Calculated properties

Q: What does RPBE//rev-vdW-DF2 give for adsorbed Al(N(CH3)2)Cl2 on the mixed Al–Sc-terminated (111) facet of Al3Sc (remark: the same calculation in rev-vdW-DF2 missed its lab check)?
A: The adsorption energy (negative if bound) is -0.82 eV and the formation energy (against Al(s), CH4(g), NH3(g), HCl(g) and H2(g)) is -0.80 eV.

Q: What does rev-vdW-DF2//r2SCAN+rVV10 give for trisilylamine adsorbed on bare Si(100), with buckled dimers (p(2×2)) (coverage 0.85 per nm², intact) (remark: the same calculation in r2SCAN+rVV10 missed its lab check; at best metastable, as a reacted form is lower in r2SCAN+rVV10)?
A: The adsorption energy (negative if bound) is -0.97 eV.

Task: estimate the rev-vdW-DF2//r2SCAN+rVV10 result for B2H6 adsorbed on the clean InP(110) surface (coverage 0.68 per nm², intact) (remark: the same calculation in r2SCAN+rVV10 missed its lab check).
Answer: adsorption energy (negative if bound) -0.33 eV

Task: estimate the rev-vdW-DF2 result for AlEt3 adsorbed on bare Ir(111) (coverage 0.98 per nm², intact) (remark: the same calculation in r2SCAN+rVV10 missed its lab check; partly dissociated, with a bond stretched by over 18%; counts from the monomer, though the vapour can be largely dimers).
Answer: adsorption energy (negative if bound) -2.87 eV

Task: estimate the RPBE result for NH3 on Ru(0001) precovered with 0.25 ML O in hcp sites, (2×2) cell (coverage 0.99 per nm², intact) (remark: not checked against measurements).
Answer: adsorption energy (negative if bound) -0.92 eV

Task: estimate the vdW-DF2 result for Zn(C2H5)2 on bare Al(111) (coverage 0.91 per nm², intact) (remark: the same calculation in r2SCAN+rVV10 missed its lab check; at best metastable, as a reacted form is lower in r2SCAN+rVV10).
Answer: adsorption energy (negative if bound) -0.48 eV

Q: What does optB88-vdW//rev-vdW-DF2 give for Mo(N(CH3)2)4 adsorbed on Mo(110) precovered with 11.4 O per nm² (1.75 nm² cell) (remark: the same calculation in rev-vdW-DF2 missed its lab check on clean surfaces; includes a transfer of charge that depends on the cell, and is probably overstated; an adsorbed state may be short-lived; it may split as it lands; the layer has a lower arrangement that the search missed)?
A: The adsorption energy (negative if bound) is -2.50 eV.

Task: estimate the RPBE-D3//r2SCAN+rVV10 result for EtSH adsorbed on fluorinated monoclinic ZrO2(-111), with 18.0 F per nm² (coverage 0.75 per nm², intact) (remark: not checked against measurements; the surface is metastable, as it has a lower form; a bond of the surface opens).
Answer: adsorption energy (negative if bound) -0.67 eV